First-principles data

According to rev-vdW-DF2, Zr3PtGa5 intermetallic (P-62m) has a formation enthalpy of -0.66 eV per atom.